Calculations on a (001) film of TiRuSi (about 7 Å thick (on the ordered crystal's own axes)) with DFT (PBE) yield an E_vac − E_F of 3.63 eV.
With r2SCAN meta-GGA, we obtain for a neutral Ir vacancy in RuIrO4 (P-421m) (24-atom cell, from the pure elements) a defect formation enthalpy ΔH_f of 3.42 eV.
With WC, we obtain for the (001) surface of C54 TiSi2 (Fddd) (10.7 Å film) (remark: doubtful: it includes the strain energy of another functional's geometry) a surface energy of 2.10 J/m².
With DFT (PBEsol), we obtain for Na3LiH4 (Pm-3m) a volume of 12.4 Å3/atom.
Calculations on a (11-20) surface slab of AlGa2P2Sb (with a thickness of about 8 Å, orientation given in the ordered crystal's own axes) with DFT (PBE) yield an ionization energy of 4.86 eV.
Calculations on a Si5CGe4(11-20) slab (R3m) (d_slab = 3.8 Å) with r2SCAN meta-GGA yield an electron affinity of 4.56 eV.
With r2SCAN meta-GGA, we obtain for CaSrC2As4 (Pmmm) a D(E) averaged from about 0.4 eV below to about 0.4 eV above E_F of 0.136 states/eV per atom.
Calculations on an AlNiCo2(100) slab (I4/mmm) (d_slab = 7.1 Å) with SevenNet-0 (machine-learned potential) yield a surface energy of 2.10 J/m².
With r2SCAN meta-GGA, we obtain for a vacancy-ordered double perovskite SnCs2Cl6(110) slab (d_slab = 7.3 Å) an ionization energy of 7.50 eV.
With DFT (PBEsol), we obtain for alpha-PtO2 (P-3m1) an electron band mass of 0.87 m₀.
Calculations on antimony replacing selenium (site 2 of 3) in TaHf2Se6 (P-3m1) (site fraction 1/24) with rev-vdW-DF2 yield a D(E) averaged from about 0.4 eV below to about 0.4 eV above E_F of 0.286 states/eV per atom.
With r2SCAN+rVV10, we obtain for a NiCo2Si6(100) slab (I4/mmm) (d_slab = 7.6 Å) (remark: doubtful: it includes the strain energy of another functional's geometry) a surface energy of 2.09 J/m².
With r2SCAN meta-GGA, we obtain for β-quartz GeO2 (remark: doubtful) an orientationally averaged effective hole mass (harmonic average) of 3.517 m₀.
Calculations on AlScGa2Se6 (R3) with PET-MAD-S 1.6+D3(BJ) (machine-learned potential) yield a Debye temperature from elastic constants of 250.2 K.
With DFT (PBEsol), we obtain for a wurtzite AlP(11-20) slab (P63mc) (d_slab = 5.8 Å) a calculated band-gap energy of 1.24 eV. When bulk AlP (F-43m) is measured, the band gap is 2.45 eV (300 K).
With DFT (PBEsol), we obtain for AlGa3SbPAs2 (Pm) (remark: doubtful) an electron band mass of 0.15 m₀.